1. water-induced Si–O bond scission in aqueous Si(OH)3-OSiH3 (a molecular model of SiO2), associative reaction in pure water with 2 more waters included explicitly: ωB97M-V/SMD//B3LYP-D4 (remark: this method missed its lab check) gas-phase electronic contribution to the activation free energy at 25 °C 37.2 kJ/mol, implicit solvation term in ΔG‡ (25 °C) -7.2 kJ/mol, ZPE correction to the activation free energy at 25 °C 10.3 kJ/mol, ΔH_therm contribution to ΔG‡(25 °C) -10.5 kJ/mol, activation entropy term −TΔS‡ at 25 °C 65.3 kJ/mol
2. Ge–Ge bond-breaking reaction between HF2⁻ and Ge(SiH3)2(OH)-GeH3, a cluster model for SiGe, in water, 3 extra explicit H2O, [etchant] = 1 M, direct route, no adduct: ωB97M-V/SMD//B3LYP-D4 (remark: this method missed its lab check; ωB97M-V's barriers for Ge and SiGe are far above those from measured etch rates) gas-phase electronic contribution to the activation free energy at 25 °C 44.4 kJ/mol, implicit solvation term in ΔG‡ (25 °C) 42.3 kJ/mol, ZPE correction to the activation free energy at 25 °C -5.2 kJ/mol, ΔH_therm contribution to ΔG‡(25 °C) -0.2 kJ/mol, activation entropy term −TΔS‡ at 25 °C 52.9 kJ/mol
3. Si(SiH3)F2-H + HF (Si-H cleavage in water, Si cluster model), 3 additional explicit water molecules, 1 M etchant, associative mechanism: ωB97M-V/SMD//B3LYP-D4 (remark: this method missed its lab check) gas-phase electronic contribution to the activation free energy at 25 °C 9.1 kJ/mol, implicit solvation term in ΔG‡ (25 °C) 0.9 kJ/mol, ZPE correction to the activation free energy at 25 °C -4.8 kJ/mol, ΔH_therm contribution to ΔG‡(25 °C) 2.6 kJ/mol, activation entropy term −TΔS‡ at 25 °C 43.5 kJ/mol
4. aqueous oxidation of the Si-Si bond of SiH(OH)-SiH2 in the ring SiH(OH)(SiH2)4 (a cluster model of amorphous silicon) by HO2⁻, 1 M etchant, +3 explicit H2O, multi-step oxidation: ωB97M-V/SMD//B3LYP-D4 (remark: this method missed its lab check) gas-phase electronic contribution to the activation free energy at 25 °C 3.7 kJ/mol, implicit solvation term in ΔG‡ (25 °C) 13.6 kJ/mol, ZPE correction to the activation free energy at 25 °C 1.9 kJ/mol, ΔH_therm contribution to ΔG‡(25 °C) -3.9 kJ/mol, activation entropy term −TΔS‡ at 25 °C 10.4 kJ/mol
5. reaction of the F⁻ anion with the silicon nitride model compound Si(OH)3-NHSiH3 to break the Si–N bond under aqueous conditions, no further explicit waters, etchant at 1 mol/L, associative path: ωB97M-V/SMD//B3LYP-D4 (remark: this method missed its lab check; with so few waters the separated reactants lie too high, so the etchant seems too reactive; ωB97M-V's Si-N barriers are far below those from measured etch rates) gas-phase electronic contribution to the activation free energy at 25 °C 54.2 kJ/mol, implicit solvation term in ΔG‡ (25 °C) 37.3 kJ/mol, ZPE correction to the activation free energy at 25 °C -9.5 kJ/mol, ΔH_therm contribution to ΔG‡(25 °C) 0.1 kJ/mol, activation entropy term −TΔS‡ at 25 °C -2.3 kJ/mol
6. oxidation of the In–As bond in the InAs cluster model In(OH)2(H2O)-AsH2 by Br2 in aqueous solution, 1 M etchant, +3 explicit H2O, multi-step oxidation: ωB97M-V/SMD//B3LYP-D4 (remark: this method missed its lab check; another path, with a much lower barrier, may be taken instead; rough, as its top isn't a saddle; the metal has fewer neighbors than in many solids, so may react far more easily than its film; the metal may hold too few waters; ωB97M-V's barriers on metals are below measured ones) gas-phase electronic contribution to the activation free energy at 25 °C -152.8 kJ/mol, implicit solvation term in ΔG‡ (25 °C) 86.5 kJ/mol, ZPE correction to the activation free energy at 25 °C 14.8 kJ/mol, ΔH_therm contribution to ΔG‡(25 °C) -5.6 kJ/mol, activation entropy term −TΔS‡ at 25 °C 69.5 kJ/mol
7. Si-N bond breaking by H2O, with assistance from H3PO4, in the water-solvated Si(OH)3-N(CH3)2 cluster model of SiCN, 3 additional explicit water molecules, 1 M etchant, associative mechanism: ωB97M-V/SMD//B3LYP-D4 (remark: this method missed its lab check; ωB97M-V's Si-N barriers are far below those from measured etch rates) gas-phase electronic contribution to the activation free energy at 25 °C 83.4 kJ/mol, implicit solvation term in ΔG‡ (25 °C) -44.2 kJ/mol, ZPE correction to the activation free energy at 25 °C -6.6 kJ/mol, ΔH_therm contribution to ΔG‡(25 °C) -1.7 kJ/mol, activation entropy term −TΔS‡ at 25 °C 1.8 kJ/mol
8. Si–N bond cleavage by HF together with H3O⁺ in the silicon nitride cluster model Si(OH)3-NHSiF3 in aqueous solution, associative mechanism, 3 additional explicit waters, preformed etchant complex at 1 mol/L: ωB97M-V/SMD//B3LYP-D4 (remark: this method missed its lab check; ωB97M-V's Si-N barriers are far below those from measured etch rates) gas-phase electronic contribution to the activation free energy at 25 °C -14.4 kJ/mol, implicit solvation term in ΔG‡ (25 °C) -8.6 kJ/mol, ZPE correction to the activation free energy at 25 °C 16.4 kJ/mol, ΔH_therm contribution to ΔG‡(25 °C) -2.7 kJ/mol, activation entropy term −TΔS‡ at 25 °C 62.2 kJ/mol
9. wet-chemical step in which aqueous OH⁻ breaks the Si-F bond on post-halogen-etch silicon (modeled as the cluster Si(SiH3)3-F), 2 additional explicit water molecules, 1 M etchant, associative mechanism: ωB97M-V/SMD//B3LYP-D4 (remark: this method missed its lab check; rough, as its top isn't a saddle) gas-phase electronic contribution to the activation free energy at 25 °C -22.2 kJ/mol, implicit solvation term in ΔG‡ (25 °C) 2.3 kJ/mol, ZPE correction to the activation free energy at 25 °C 6.9 kJ/mol, ΔH_therm contribution to ΔG‡(25 °C) 2.8 kJ/mol, activation entropy term −TΔS‡ at 25 °C 43.5 kJ/mol
10. reaction of H3PO4 with Ga(OH)2(H2O)–AsH2 (model compound for GaAs) that cleaves the Ga–As linkage in aqueous solution, no further explicit waters, etchant at 1 mol/L, a path on which the metal first binds the new group: ωB97M-V/SMD//B3LYP-D4 (remark: this method missed its lab check; the metal has fewer neighbors than in many solids, so may react far more easily than its film; the metal may hold too few waters; ωB97M-V's barriers on metals are below measured ones) gas-phase electronic contribution to the activation free energy at 25 °C 121.2 kJ/mol, implicit solvation term in ΔG‡ (25 °C) -34.2 kJ/mol, ZPE correction to the activation free energy at 25 °C -14.8 kJ/mol, ΔH_therm contribution to ΔG‡(25 °C) -1.3 kJ/mol, activation entropy term −TΔS‡ at 25 °C 3.3 kJ/mol
11. acid hydrolysis of the Si–O bond in the low-k organosilicate cluster model Si(CH3)2F-OSiH3 by aqueous H3O⁺, 3 additional explicit water molecules, 1 M etchant, associative mechanism: ωB97M-V/SMD//B3LYP-D4 (remark: this method missed its lab check; probably too high, as the hydronium must stay beside the bond) gas-phase electronic contribution to the activation free energy at 25 °C -3.5 kJ/mol, implicit solvation term in ΔG‡ (25 °C) 36.0 kJ/mol, ZPE correction to the activation free energy at 25 °C 6.9 kJ/mol, ΔH_therm contribution to ΔG‡(25 °C) -3.8 kJ/mol, activation entropy term −TΔS‡ at 25 °C 61.2 kJ/mol
12. aqueous cleavage of the B-O bond of B(OH)2-OSi(OH)3 (a cluster model of borosilicate glass) by water (helped by NH4⁺), 3 additional explicit water molecules, 1 M etchant, associative mechanism: ωB97M-V/SMD//B3LYP-D4 (remark: this method missed its lab check) gas-phase electronic contribution to the activation free energy at 25 °C -30.6 kJ/mol, implicit solvation term in ΔG‡ (25 °C) 30.9 kJ/mol, ZPE correction to the activation free energy at 25 °C 2.4 kJ/mol, ΔH_therm contribution to ΔG‡(25 °C) -7.0 kJ/mol, activation entropy term −TΔS‡ at 25 °C 70.2 kJ/mol
13. the aqueous cleavage of the Sn-O bond of Sn(OH)3-OSn(OH)3 (a cluster model of SnO2) by two HF, 3 further explicit waters, etchant at 1 mol/L, its parts already together, a path on which the metal first binds the new group: ωB97M-V/SMD//B3LYP-D4 (remark: this method missed its lab check; the metal has fewer neighbors than in many solids, so may react far more easily than its film; the metal may hold too few waters; ωB97M-V's barriers on metals are below measured ones; forms with a further bridge, which can be much lower, were left out) gas-phase electronic contribution to the activation free energy at 25 °C 52.8 kJ/mol, implicit solvation term in ΔG‡ (25 °C) 4.9 kJ/mol, ZPE correction to the activation free energy at 25 °C 4.5 kJ/mol, ΔH_therm contribution to ΔG‡(25 °C) -1.5 kJ/mol, activation entropy term −TΔS‡ at 25 °C 2.8 kJ/mol
14. aqueous cleavage of the P-O bond of PO(OH)2-OSi(OH)3 (a cluster model of phosphosilicate glass) by water (helped by H3PO4), 3 additional explicit water molecules, 1 M etchant, associative mechanism: ωB97M-V/SMD//B3LYP-D4 (remark: this method missed its lab check) gas-phase electronic contribution to the activation free energy at 25 °C -95.3 kJ/mol, implicit solvation term in ΔG‡ (25 °C) 115.4 kJ/mol, ZPE correction to the activation free energy at 25 °C 13.2 kJ/mol, ΔH_therm contribution to ΔG‡(25 °C) -6.9 kJ/mol, activation entropy term −TΔS‡ at 25 °C 71.0 kJ/mol
15. oxidation of the Ga–N bond in the GaN cluster model Ga(OH)2(H2O)-NH2 by H2O2 in aqueous solution, 1 M etchant, +3 explicit H2O, multi-step oxidation: ωB97M-V/SMD//B3LYP-D4 (remark: this method missed its lab check; probably too high, as this functional overestimates saddles with a long O-O bond; the metal has fewer neighbors than in many solids, so may react far more easily than its film; the metal may hold too few waters; ωB97M-V's barriers on metals are below measured ones) gas-phase electronic contribution to the activation free energy at 25 °C -0.4 kJ/mol, implicit solvation term in ΔG‡ (25 °C) 110.6 kJ/mol, ZPE correction to the activation free energy at 25 °C -0.9 kJ/mol, ΔH_therm contribution to ΔG‡(25 °C) -0.9 kJ/mol, activation entropy term −TΔS‡ at 25 °C 53.8 kJ/mol
16. the aqueous oxidation of the Ge-H bond of GeH(SiH3)F-H (a cluster model of SiGe) by H2O2, 3 further explicit waters, etchant at 1 mol/L, multistep oxidation: ωB97M-V/SMD//B3LYP-D4 (remark: this method missed its lab check; probably too high, as this functional overestimates saddles with a long O-O bond; ωB97M-V's barriers for Ge and SiGe are far above those from measured etch rates) gas-phase electronic contribution to the activation free energy at 25 °C 64.7 kJ/mol, implicit solvation term in ΔG‡ (25 °C) 30.8 kJ/mol, ZPE correction to the activation free energy at 25 °C -1.9 kJ/mol, ΔH_therm contribution to ΔG‡(25 °C) 1.8 kJ/mol, activation entropy term −TΔS‡ at 25 °C 45.5 kJ/mol
17. the aqueous cleavage of the Si-N bond of Si(NH2)3-NHSiH3 (a cluster model of silicon nitride) by HF with H3O⁺, 3 further explicit waters, etchant at 1 mol/L, its parts already together, associative path: ωB97M-V/SMD//B3LYP-D4 (remark: this method missed its lab check; probably overstates the barrier, as another protonated group would leave first; another path, with a much lower barrier, may be taken instead; ωB97M-V's Si-N barriers are far below those from measured etch rates) gas-phase electronic contribution to the activation free energy at 25 °C 30.7 kJ/mol, implicit solvation term in ΔG‡ (25 °C) 28.7 kJ/mol, ZPE correction to the activation free energy at 25 °C -5.6 kJ/mol, ΔH_therm contribution to ΔG‡(25 °C) -1.8 kJ/mol, activation entropy term −TΔS‡ at 25 °C 3.9 kJ/mol
18. aqueous reaction of the HF2⁻ ion with B(OH)2-OSi(OH)3 (a model cluster for borosilicate glass) that breaks the B–O bond, 3 additional explicit water molecules, 1 M etchant, associative mechanism: ωB97M-V/SMD//B3LYP-D4 (remark: this method missed its lab check; a lower path may exist) gas-phase electronic contribution to the activation free energy at 25 °C -106.8 kJ/mol, implicit solvation term in ΔG‡ (25 °C) 79.5 kJ/mol, ZPE correction to the activation free energy at 25 °C 7.9 kJ/mol, ΔH_therm contribution to ΔG‡(25 °C) 0.1 kJ/mol, activation entropy term −TΔS‡ at 25 °C 53.3 kJ/mol
19. oxidation of the Ge–Ge bond in the germanium cluster model Ge(GeH3)2F–GeH3 by HO2⁻ in aqueous solution, 1 M etchant, +3 explicit H2O, multi-step oxidation: ωB97M-V/SMD//B3LYP-D4 (remark: this method missed its lab check; ωB97M-V's barriers for Ge and SiGe are far above those from measured etch rates) gas-phase electronic contribution to the activation free energy at 25 °C 79.0 kJ/mol, implicit solvation term in ΔG‡ (25 °C) 9.8 kJ/mol, ZPE correction to the activation free energy at 25 °C -5.3 kJ/mol, ΔH_therm contribution to ΔG‡(25 °C) -1.6 kJ/mol, activation entropy term −TΔS‡ at 25 °C 3.9 kJ/mol
20. Ge-Sn bond oxidation in GeSn (modeled as a GeF3-SnH3 cluster) by peracetic acid (PAA) in aqueous solution, 1 M etchant, +3 explicit H2O, multi-step oxidation: ωB97M-V/SMD//B3LYP-D4 (remark: this method missed its lab check) gas-phase electronic contribution to the activation free energy at 25 °C 187.6 kJ/mol, implicit solvation term in ΔG‡ (25 °C) -93.6 kJ/mol, ZPE correction to the activation free energy at 25 °C -10.2 kJ/mol, ΔH_therm contribution to ΔG‡(25 °C) 2.7 kJ/mol, activation entropy term −TΔS‡ at 25 °C -6.2 kJ/mol
21. aqueous cleavage of the Si-N bond of Si(NH2)3-NH2 (a cluster model of silicon nitride) by NH2OH (by its O), 3 additional explicit water molecules, 1 M etchant, associative mechanism: ωB97M-V/SMD//B3LYP-D4 (remark: this method missed its lab check; ωB97M-V's Si-N barriers are far below those from measured etch rates) gas-phase electronic contribution to the activation free energy at 25 °C 30.7 kJ/mol, implicit solvation term in ΔG‡ (25 °C) -22.5 kJ/mol, ZPE correction to the activation free energy at 25 °C 5.0 kJ/mol, ΔH_therm contribution to ΔG‡(25 °C) 0.1 kJ/mol, activation entropy term −TΔS‡ at 25 °C 50.0 kJ/mol
22. aqueous-phase hydrolysis of the Si-N linkage by H3O⁺ in the Si(NH2)3-N(CH3)2 cluster representing SiCN, 3 additional explicit water molecules, 1 M etchant, associative mechanism: ωB97M-V/SMD//B3LYP-D4 (remark: this method missed its lab check; probably overstates the barrier, as another protonated group would leave first; ωB97M-V's Si-N barriers are far below those from measured etch rates) gas-phase electronic contribution to the activation free energy at 25 °C 62.0 kJ/mol, implicit solvation term in ΔG‡ (25 °C) -10.0 kJ/mol, ZPE correction to the activation free energy at 25 °C -10.4 kJ/mol, ΔH_therm contribution to ΔG‡(25 °C) 1.9 kJ/mol, activation entropy term −TΔS‡ at 25 °C -6.3 kJ/mol
23. the aqueous cleavage of the Si-N bond of Si(OSiH3)2(OH)-NHSiH3 (a cluster model of silicon oxynitride) by HF, 3 further explicit waters, etchant at 1 mol/L, associative path: ωB97M-V/SMD//B3LYP-D4 (remark: this method missed its lab check; ωB97M-V's Si-N barriers are far below those from measured etch rates) gas-phase electronic contribution to the activation free energy at 25 °C -12.8 kJ/mol, implicit solvation term in ΔG‡ (25 °C) 1.8 kJ/mol, ZPE correction to the activation free energy at 25 °C 7.4 kJ/mol, ΔH_therm contribution to ΔG‡(25 °C) -3.2 kJ/mol, activation entropy term −TΔS‡ at 25 °C 60.8 kJ/mol
24. F⁻ attack on a GeH3-SiH3 cluster representing SiGe with Ge–Si bond rupture in aqueous medium, 3 extra explicit H2O, [etchant] = 1 M, direct route, no adduct: ωB97M-V/SMD//B3LYP-D4 (remark: this method missed its lab check; ωB97M-V's barriers for Ge and SiGe are far above those from measured etch rates) gas-phase electronic contribution to the activation free energy at 25 °C 54.6 kJ/mol, implicit solvation term in ΔG‡ (25 °C) 62.0 kJ/mol, ZPE correction to the activation free energy at 25 °C -5.2 kJ/mol, ΔH_therm contribution to ΔG‡(25 °C) -1.0 kJ/mol, activation entropy term −TΔS‡ at 25 °C 52.0 kJ/mol
25. aqueous SiH(SiH3)2–Br + H3O⁺ acid hydrolysis reaction (Si–Br cleavage, cluster model of Si following a halogen etch), 3 additional explicit water molecules, 1 M etchant, associative mechanism: ωB97M-V/SMD//B3LYP-D4 (remark: this method missed its lab check; probably too high, as the hydronium must stay beside the bond) gas-phase electronic contribution to the activation free energy at 25 °C 90.9 kJ/mol, implicit solvation term in ΔG‡ (25 °C) -100.0 kJ/mol, ZPE correction to the activation free energy at 25 °C 6.2 kJ/mol, ΔH_therm contribution to ΔG‡(25 °C) -5.8 kJ/mol, activation entropy term −TΔS‡ at 25 °C 66.0 kJ/mol
26. Si(GeH3)(SiH3)(OH)-H + HF (Si-H cleavage in water, SiGe cluster model), 3 additional explicit water molecules, 1 M etchant, associative mechanism: ωB97M-V/SMD//B3LYP-D4 (remark: this method missed its lab check) gas-phase electronic contribution to the activation free energy at 25 °C 26.6 kJ/mol, implicit solvation term in ΔG‡ (25 °C) -6.6 kJ/mol, ZPE correction to the activation free energy at 25 °C -2.9 kJ/mol, ΔH_therm contribution to ΔG‡(25 °C) 0.1 kJ/mol, activation entropy term −TΔS‡ at 25 °C 50.8 kJ/mol
27. Ge–H bond oxidation in GeH(GeH3)2-H (germanium cluster model) by aqueous H2SO5, 3 more explicit waters, c(etchant) = 1 mol/L, etchant preassembled, oxidation in one step: ωB97M-V/SMD//B3LYP-D4 (remark: this method missed its lab check; B3LYP-D4 and ωB97M-V disagree, so the saddle may be misplaced; probably too high, as this functional overestimates saddles with a long O-O bond; ωB97M-V's barriers for Ge and SiGe are far above those from measured etch rates) gas-phase electronic contribution to the activation free energy at 25 °C 88.6 kJ/mol, implicit solvation term in ΔG‡ (25 °C) -10.5 kJ/mol, ZPE correction to the activation free energy at 25 °C -6.5 kJ/mol, ΔH_therm contribution to ΔG‡(25 °C) 2.5 kJ/mol, activation entropy term −TΔS‡ at 25 °C 48.9 kJ/mol
28. the aqueous cleavage of the Si-O bond of SiF3-OSi(OH)3 (a cluster model of SiO2) by H2PO4⁻, 3 further explicit waters, etchant at 1 mol/L, associative path: ωB97M-V/SMD//B3LYP-D4 (remark: this method missed its lab check) gas-phase electronic contribution to the activation free energy at 25 °C -24.4 kJ/mol, implicit solvation term in ΔG‡ (25 °C) 56.8 kJ/mol, ZPE correction to the activation free energy at 25 °C -0.4 kJ/mol, ΔH_therm contribution to ΔG‡(25 °C) -2.2 kJ/mol, activation entropy term −TΔS‡ at 25 °C 5.4 kJ/mol
29. aqueous oxidation of the Si-Si bond of Si(OH)F-Si on an edge of a ten-atom cage cut from silicon and capped with H, as on a (100) face (a cluster model of silicon) by peracetic acid, 1 M etchant, +3 explicit H2O, multi-step oxidation: ωB97M-V/SMD//B3LYP-D4 (remark: this method missed its lab check) gas-phase electronic contribution to the activation free energy at 25 °C 64.1 kJ/mol, implicit solvation term in ΔG‡ (25 °C) -57.0 kJ/mol, ZPE correction to the activation free energy at 25 °C 0.2 kJ/mol, ΔH_therm contribution to ΔG‡(25 °C) -1.9 kJ/mol, activation entropy term −TΔS‡ at 25 °C 62.3 kJ/mol
30. the aqueous cleavage of the Si-H bond of Si(GeH3)2(SiH3)-H (a cluster model of SiGe) by HF2⁻, 3 further explicit waters, etchant at 1 mol/L, associative path: ωB97M-V/SMD//B3LYP-D4 (remark: this method missed its lab check) gas-phase electronic contribution to the activation free energy at 25 °C -27.2 kJ/mol, implicit solvation term in ΔG‡ (25 °C) 59.8 kJ/mol, ZPE correction to the activation free energy at 25 °C -0.3 kJ/mol, ΔH_therm contribution to ΔG‡(25 °C) 2.3 kJ/mol, activation entropy term −TΔS‡ at 25 °C 52.0 kJ/mol
31. Hf–N bond scission by H3PO4(aq) in the Hf(OH)3-NHHf(OH)3 cluster model of an oxidized Hf nitride surface, pathway with the entering group first bound to the metal, at 1 M etchant with 3 more explicit waters: ωB97M-V/SMD//B3LYP-D4 (remark: this method missed its lab check; rough, as its top isn't a saddle; the metal has fewer neighbors than in many solids, so may react far more easily than its film; the metal may hold too few waters; ωB97M-V's barriers on metals are below measured ones; forms with a further bridge, which can be much lower, were left out) gas-phase electronic contribution to the activation free energy at 25 °C 93.8 kJ/mol, implicit solvation term in ΔG‡ (25 °C) -19.1 kJ/mol, ZPE correction to the activation free energy at 25 °C -7.0 kJ/mol, ΔH_therm contribution to ΔG‡(25 °C) 0.5 kJ/mol, activation entropy term −TΔS‡ at 25 °C -0.8 kJ/mol
32. oxidation of the Si–H bond in the silicon cluster model Si(SiH3)3–H by aqueous HOCl, +3 explicit H2O, 1 M etchant, 1-step oxidation: ωB97M-V/SMD//B3LYP-D4 (remark: this method missed its lab check; B3LYP-D4 and ωB97M-V disagree, so the saddle may be misplaced) gas-phase electronic contribution to the activation free energy at 25 °C 117.5 kJ/mol, implicit solvation term in ΔG‡ (25 °C) -16.1 kJ/mol, ZPE correction to the activation free energy at 25 °C -4.0 kJ/mol, ΔH_therm contribution to ΔG‡(25 °C) 3.1 kJ/mol, activation entropy term −TΔS‡ at 25 °C 46.4 kJ/mol